{"compound": "LiBeSb", "space_group": "P63mc", "system": "(11-20) surface plane, terminated by LiBeSb over LiBeSb, from the bulk band edges", "method": "hybrid DFT (HSE06)", "VBM depth below vacuum [eV]": 4.0}
{"compound": "CaTi2O5", "space_group": "Pbam", "system": "(1 1 1) surface plane, terminated by Ca over 2 O, from the bulk band edges", "method": "DFT (r2SCAN)", "VBM depth below vacuum [eV]": 6.6}
{"compound": "Zn2TeSe", "space_group": "I-42d", "system": "(102) surface, ending in Zn over Zn2Te2Se2, from the bulk band edges", "method": "hybrid DFT (HSE06)", "VBM depth below vacuum [eV]": 5.9}
{"compound": "HgBeS2", "space_group": "Pna21", "system": "(1 1 0) surface plane, terminated by S over Be, from the bulk band edges", "method": "hybrid DFT (HSE06)", "VBM depth below vacuum [eV]": 6.6}
{"compound": "cinnabar mercury(II) telluride", "system": "(11-20) surface plane, terminated by Hg (out of 3 Hg) over 2 Te and 3 Hg, from the bulk band edges", "method": "hybrid DFT (HSE06)", "VBM depth below vacuum [eV]": 5.1, "measured": "HgTe (F-43m): ionisation energy = 5.5 eV (photoelectric threshold)"}
{"compound": "rambergite (manganous sulfide)", "system": "(11-20) surface plane, terminated by MnS over MnS, from the bulk band edges", "method": "DFT (r2SCAN)", "VBM depth below vacuum [eV]": 6.1}
{"compound": "SrAg2Te2", "space_group": "P-3m1", "system": "(0001) surface plane, terminated by Ag over Te, from the bulk band edges", "method": "r2SCAN+rVV10", "VBM depth below vacuum [eV]": 5.0}
{"compound": "tetragonal zirconium oxide sulfide", "space_group": "P4/nmm", "system": "(1 0 1) surface plane, terminated by S over O, from the bulk band edges", "method": "DFT (r2SCAN)", "VBM depth below vacuum [eV]": 6.4}
{"compound": "LiSr2Fe2N3", "space_group": "C2/c", "system": "(110) surface, ending in FeN over Sr, from the bulk band edges", "method": "hybrid DFT (HSE06)", "VBM depth below vacuum [eV]": 3.0}
{"compound": "AgCu3O2", "space_group": "R-3m", "system": "(01-15) surface plane, terminated by half a plane of AgCu over O, from the bulk band edges", "method": "DFT (r2SCAN)", "VBM depth below vacuum [eV]": 5.3}
{"compound": "α-AgF2", "space_group": "Pbca", "system": "(001) surface, ending in F over Ag, from the bulk band edges", "method": "hybrid DFT (HSE06)", "VBM depth below vacuum [eV]": 8.6}
{"compound": "CaLa2O4", "space_group": "Pnma", "system": "(001) surface, ending in O over O and Ca, from the bulk band edges", "method": "DFT (r2SCAN)", "VBM depth below vacuum [eV]": 5.3}